Calculated properties

Crystal	Space group	Method	Result
VRuCo2	P4/mmm	HISS	C13 205.2 GPa; C33 501.0 GPa; C44 218.5 GPa; Poisson's ratio (Hill) 0.269; longitudinal sound speed in the polycrystalline material 7.306 km s⁻¹; polycrystalline shear wave velocity 4.106 km s⁻¹
Zr2ZnN	R-3m	GGA-PBEsol	C13 89.56 GPa; C33 197.6 GPa; C44 59.97 GPa; free-carrier plasma energy averaged over all directions 3.885 eV; ab-plane unscreened plasma frequency 4.046 eV; intraband plasma energy for polarisation parallel to the c axis 3.541 eV
LaPtP	P-6m2	GGA-PBEsol	C13 78.41 GPa; C33 152.1 GPa; C44 50.83 GPa; Poisson's ratio (Hill) 0.330; longitudinal sound speed in the polycrystalline material 4.396 km s⁻¹; polycrystalline shear wave velocity 2.214 km s⁻¹
BeLiKTe2	P3m1	GGA-PBEsol	C13 14.12 GPa; C33 52.18 GPa; C44 16.23 GPa; Poisson's ratio (Hill) 0.270; longitudinal sound speed in the polycrystalline material 3.536 km s⁻¹; polycrystalline shear wave velocity 1.984 km s⁻¹